Crystal  Symmetry  Case  Functional  Remark  Result
Sb₂FeGaO₆  R3, no. 146  -  SevenNet-0 (machine-learned potential)  -  c11 123.2 GPa; c12 63.48 GPa; c13 -6.95 GPa; c33 82.73 GPa; c44 2.54 GPa
Ag₃HBr₂  P3̄m1, no. 164  -  RPBE  doubtful: the cell is unstable against strain in DFT  c11 35.38 GPa; c12 42.53 GPa; c13 35.52 GPa; c33 76.48 GPa; c44 13.05 GPa
PtCoSi  F-43m  -  MACE-MPA-0 (machine-learned potential)  -  c11 194.0 GPa; c12 181.6 GPa; c44 -21.89 GPa
CdZrN2  R-3m  -  MACE-MPA-0 (machine-learned potential)  -  c11 312.2 GPa; c12 137.1 GPa; c13 103.1 GPa; c33 214.5 GPa; c44 2.38 GPa
CuLi₂Sb  Fm3̄m, no. 225  -  MACE-MPA-0 (machine-learned potential)  -  c11 37.85 GPa; c12 47.32 GPa; c44 45.23 GPa
Cs₄RuPtF₁₂  P3̄m1, no. 164  -  DFT (PBE)  -  c11 23.12 GPa; c12 25.53 GPa; c13 8.66 GPa; c33 18.66 GPa; c44 3.30 GPa; largest single-site spin moment (m_max) 1.152 μB
Ti₂GaP₃  P6̄m2, no. 187  -  DFT-LDA  doubtful: the cell is unstable against strain in DFT  c11 196.1 GPa; c12 62.16 GPa; c13 102.5 GPa; c33 189.3 GPa; c44 -31.05 GPa
cubic Ag₂O  -  -  optB88-vdW  -  c11 75.99 GPa; c12 75.99 GPa; c44 -0.10 GPa
ZnF2  Fm-3m  -  DFT (PBE)  doubtful: the cell is unstable against strain in DFT  c11 248.2 GPa; c12 51.74 GPa; c44 -5.04 GPa
TiPd₄AuZn₂  R3̄m, no. 166  -  PET-MAD-S 1.6 (machine-learned potential)  -  c11 205.5 GPa; c12 128.5 GPa; c13 95.63 GPa; c33 202.2 GPa; c44 19.85 GPa
LaAgOSe  P3m1, no. 156  -  MACE-MPA-0 (machine-learned potential)  doubtful  c11 93.62 GPa; c12 127.4 GPa; c13 17.07 GPa; c33 111.0 GPa; c44 6.61 GPa
CaSnO₂  P4mm, no. 99  -  rev-vdW-DF2  doubtful: the cell is unstable against strain in DFT  c11 70.72 GPa; c12 76.51 GPa; c13 21.69 GPa; c33 23.55 GPa; c44 5.81 GPa
MgIn3  P4/mmm  started as Cmmm  SevenNet-l3i5 (machine-learned potential)  -  c11 38.36 GPa; c12 32.96 GPa; c13 31.42 GPa; c33 38.34 GPa; c44 -0.60 GPa; energy per atom referenced to the P4/mmm structure 0.00 meV atom⁻¹
Fe₂Co₃Ni₃  R3̄m, no. 166  -  PET-OMat-S (machine-learned potential)  -  c11 304.9 GPa; c12 146.7 GPa; c13 86.27 GPa; c33 373.6 GPa; c44 20.14 GPa
K₂PbZnAs₂  P6̄m2, no. 187  -  PET-OMat-S (machine-learned potential)  doubtful: the cell is unstable against strain in DFT  c11 44.72 GPa; c12 47.94 GPa; c13 7.58 GPa; c33 23.29 GPa; c44 6.95 GPa
Zn2PI  R-3m  -  MACE-MPA-0 (machine-learned potential)  -  c11 84.57 GPa; c12 41.23 GPa; c13 22.92 GPa; c33 81.16 GPa; c44 -2.44 GPa
AuScGa₂  Fm3̄m, no. 225  -  DFT (PBE)  doubtful: the cell is unstable against strain in DFT  c11 115.0 GPa; c12 69.94 GPa; c44 -6.43 GPa
Ba₃PbO  Pm3̄m, no. 221  same cell size and shape as Sr₃PbO  DFT (PBEsol)  doubtful: two programs disagree under PBEsol  c11 150.7 GPa; polycrystalline longitudinal sound velocity 4.138 km s⁻¹
Cu₂S  Pn3̄m, no. 224  -  DFT-LDA  -  c11 82.68 GPa; c12 82.80 GPa; c44 -2.20 GPa
Ca₂TiSnO₆  P4mm, no. 99  -  DFT (PBEsol)  doubtful: the cell is unstable against strain in DFT  c11 270.5 GPa; c12 89.58 GPa; c13 104.9 GPa; c33 112.1 GPa; c44 -25.41 GPa
fcc W  -  -  DFT (PBE)  doubtful: the cell is unstable against strain in DFT  c11 60.60 GPa; c12 396.8 GPa; c44 -145.4 GPa
PtCu₅  R3̄m, no. 166  -  MACE-MPA-0 (machine-learned potential)  -  c11 86.43 GPa; c12 86.36 GPa; c13 90.61 GPa; c33 95.08 GPa; c44 -5.10 GPa
AgCu₂Al  R3m, no. 160  -  EAM (force field)  -  c11 138.4 GPa; c12 85.19 GPa; c13 63.59 GPa; c33 152.8 GPa; c44 1.41 GPa
YGaAlN₃  P3m1, no. 156  -  DFT (PBEsol)  doubtful: the cell is unstable against strain in DFT  c11 234.0 GPa; c12 105.8 GPa; c13 83.84 GPa; c33 338.8 GPa; c44 -50.12 GPa